Calculated properties

## LiCa2Al (space group Fm-3m)
PBEsol results
D(E) averaged from about 0.2 eV below to about 0.2 eV above EF: 0.637 states/eV per atom
average Fermi velocity: 3.487 10⁵ m/s
intraband plasma frequency ωp (isotropic average): 2.822 eV
ρ0λ averaged over transport directions: 21.07 10⁻¹⁶ Ω m²

## GeWO5 (space group I4mm), at 4.5 GPa
PBEsol results
calculated VBM–CBM gap: 1.90 eV

## KNa2SbBr6 (space group P4/m)
PBE results
cell volume per atom: 37.9 Å³/atom

## L10 FePt (space group P4/mmm)
MS2 results
calculated VBM–CBM gap: 0.00 eV

## ZnCrFeO4 (space group Imma)
r²SCAN results
magnetic moment: 0.29 μB per atom

## CaMnSbBr (space group Pmm2)
MACE-MPA-0 (machine-learned potential) results
remark: not the ground state
formation enthalpy: -0.69 eV atom⁻¹

## CrMn3O8 (space group C2/m), -0.8% uniaxial strain along [001]
PBE results
longest center-to-vertex distance in the Cr coordination polyhedron: 1.903 Å
mean strain normal to the load axis: 0.364 %

## InAlO3 (space group R3m)
PBEsol results
remark: without LO-TO splitting
highest-frequency Γ mode without LO–TO splitting: 648 cm⁻¹

## Cd2InAl3O8 (space group Cm)
MACE-MPA-0 (machine-learned potential) results
incompressibility: 158 GPa

## TaWN2 (space group Pmm2), -3% biaxial strain in the (100) plane
PBE results
lattice constant a: 2.935 Å
lattice constant b: 2.825 Å
unit cell dimension c: 4.891 Å
calculated density: 16.08 g cm⁻³
mean nearest-neighbour (NN) spacing: 2.191 Å
minimum first-shell distance around W: 2.187 Å

## Zn2NCl, two-dimensional crystal
PBE0@PBE results
remark: doubtful
E_vac − E_VBM: 5.44 eV

## ScLuO3 (space group P3m1), +0.8% biaxial strain in the (0001) plane
PBEsol results
εs: 22.1